{"formula": "hexagonal Hf (10-10) on a HfO2 (001) (Pbca) substrate", "xc": "r²SCAN+rVV10 with HSE06 band edges", "remark": "this method failed a lab check: a barrier's change between two metals on one substrate", "electron barrier [eV]": 1.35, "hole barrier [eV]": 4.66, "experiment": "Hf on HfO2: Schottky barrier for electrons 2.15 eV (passive or anodic film on its parent metal, in electrolyte, internal photoemission)"}
{"formula": "cubic MnO (100) covered by tetragonal Mo3B2 (100)", "xc": "r²SCAN+rVV10", "remark": "this method failed a lab check: work of separation", "work of separation [J/m²]": 2.97}
{"formula": "ζ-Fe2N-structured Mo2C (111) with a Sr (111) overlayer", "xc": "r²SCAN+rVV10", "work of separation [J/m²]": 2.14, "contact angle [degrees]": 0, "spacing [Å]": 1.92}
{"formula": "hexagonal MoTe2 (0001) covered by rhombohedral RbErO2 (0001)", "xc": "r²SCAN+rVV10", "work of separation [J/m²]": 0.297, "shortest distance across [Å]": 3.98, "interface dipole [eV]": -2.59}
{"formula": "Sn0.09375Ge0.90625/MgS heterostructure (substrate: GaAs(110))", "xc": "HSE06 + spin-orbit coupling", "hole barrier from the first layer into the second [eV]": 3.51, "calculated first layer's gap [eV]": 0.366, "calculated second layer's gap [eV]": 4.53}
{"formula": "cubic NaCl (100)/trigonal Nd2O2S (01-11) junction", "xc": "r²SCAN+rVV10 with HSE06 band edges", "remark": "4f levels left out", "valence offset (film less substrate) [eV]": -1.96, "conduction offset (film less substrate) [eV]": 0.832}
{"formula": "ZrO2-terminated cubic perovskite-structured BaZrO3 (001) with a Ti (0001) overlayer", "xc": "r²SCAN+rVV10", "remark": "this method failed a lab check: a work of adhesion's change between two substrates", "work of separation [J/m²]": 2.12, "work of adhesion (at most twice the metal's surface energy) [J/m²]": 2.12, "contact angle [degrees]": 96.7}
{"formula": "R-3m LiRhO2(0001) on F-43m BeSe(110)", "xc": "r²SCAN+rVV10 with HSE06 band edges", "valence offset (film less substrate) [eV]": 2.05, "conduction offset (film less substrate) [eV]": 2.09}
{"formula": "fcc Cu (111) covered by CsCl-type ErMg (111), lattice match 2", "xc": "r²SCAN+rVV10", "work of separation [J/m²]": 2.61, "shortest distance across [Å]": 2.47, "contact potential [eV]": -2.10}
{"formula": "GaAs/Al0.8125Ga0.1875As0.4375P0.5625 heterostructure (substrate: GaAs(001))", "xc": "HSE06 + spin-orbit coupling", "electron barrier from the first layer into the second [eV]": -0.0600, "hole barrier from the first layer into the second [eV]": 0.654, "calculated first layer's gap [eV]": 1.30, "calculated second layer's gap [eV]": 1.90}
{"formula": "tetragonal Ca3BN3 (110) covered by face-centered cubic Al (111)", "xc": "r²SCAN+rVV10", "shortest distance across [Å]": 1.91, "interface dipole [eV]": 2.40}
{"formula": "Nb(110) on Zr-ended SrZrO3(101) (orthorhombic perovskite structure)", "xc": "r²SCAN+rVV10", "spacing [Å]": 1.74}
{"formula": "Fm-3m TmN(100) on P42/mnm SnO2(100)", "xc": "r²SCAN+rVV10 with HSE06 band edges", "remark": "4f levels left out", "valence offset (film less substrate) [eV]": 3.16, "conduction offset (film less substrate) [eV]": 1.24}
{"formula": "orthorhombic Ba2ZnBi2 (110) covered by tetragonal GeO2 (110)", "xc": "r²SCAN+rVV10", "work of separation [J/m²]": 1.07, "shortest distance across [Å]": 2.54, "interface dipole [eV]": 3.31}
{"formula": "half-Heusler DyNiSb (110)/cubic Mg2Ge (110) junction", "xc": "r²SCAN+rVV10 with HSE06 band edges", "remark": "4f levels left out", "valence offset (film less substrate) [eV]": 0.208, "conduction offset (film less substrate) [eV]": 0.219}
{"formula": "tetragonal Ba4Sb2O (001) covered by A15 Nb3Au (100)", "xc": "r²SCAN+rVV10", "shortest distance across [Å]": 3.04, "interface dipole [eV]": 1.87}